With HSE, we obtain for a pair made of Ga at the Hf position and W at the Hf position in ordered Hf0.5Zr0.5O2 in Pc, #7 (an ordered alloy, in its lowest form at each charge) (remark: not checked against measurements) a (+/0) charge transition level above the VBM of 3.34 eV, a pressure dependence of the (+1/0) level above EV, d(ET − EV)/dP of 2 meV/GPa and a pressure coefficient of EC − ε(+1/0) of 9 meV/GPa. With HSE, we obtain for Te-substitutional Pb in freestanding ML 2H-MoTe2 (remark: such values missed their lab check) an acceptor ionization energy (0/−) of 1.05 eV, a (0/−) charge transition level below the CBM of 0.52 eV and a charge-state transition energy E(0/-1) on the absolute vacuum scale of -4.16 eV. Calculations on a pair made of Hf at the Si position and F at an interstitial site in alpha-quartz silica in P3_221, #154 (net spin 1 μB at charge 0 and 0 μB at charge -1, in a metastable form at charge 0) with DD-r2SCAN yield an acceptor ionization energy (0/−) of 3.47 eV and a (0/−) charge transition level below the CBM of 7.11 eV. With r²SCAN, we obtain for C at the Si position in beta-silicon nitride in P6_3/m, #176 (net spin 1 μB at charge +1 and 0 μB at charge 0) (remark: one charge would lose its carrier to a band; this method missed its lab check) a (+/0) charge transition level above the VBM of 0.00 eV and a donor ionization energy (+/0) of 4.99 eV.